Simulation summary

[WC] ZrTa2Ge6 (C222) (remark: doubtful: it includes the strain energy of another functional's geometry): ΔE_mix vs. P6222 ZrGe2 and P6222 TaGe2 = -15.13 meV per atom